Calculated properties

monoclinic Na₂ZrCl₆ in P2₁/c / r²SCAN / net moment 0.00 μB/atom
NaSnSb in P63mc, temperature: 300 / PET-OMAD, anharmonic (SCPH), static frequency at 300 K (on a structure that the potential relaxed and DFT didn't) / static frequency of the lowest optical mode at Γ at 300 K by SCPH in a learned potential 26 cm⁻¹
RuO2 in P42/mnm / GGA-PBEsol / net moment 0.00 μB/atom
orthorhombic Sr₂ZnSi₃ in Imm2 / r²SCAN / density 3.88 g/cm³ / energy above competing phases 12 meV/atom / cohesive energy 3.67 eV/atom / states at Fermi level 0.29 per eV per atom
LiSr2Ge6 in Cm / r²SCAN / density 4.77 g/cm³ / cohesive energy 3.47 eV/atom / states at Fermi level 0.529 per eV per atom
tetragonal RbTlS₂ in I4/mcm / r2SCAN+rVV10 / density 5.34 g/cm³ / energy above competing phases -27 meV/atom / cohesive energy 3.11 eV/atom
hexagonal LiSrP in P6₃/mmc / r2SCAN+rVV10 / lowest optical vibration at Γ 95 cm⁻¹ / highest vibration at Γ, with the longitudinal shift 451 cm⁻¹ / mean frequency of the polar vibrations 149 cm⁻¹
trigonal RbK₂ScV₂O₈ in P-3m1 / r²SCAN / calculated least direct gap 3.65 eV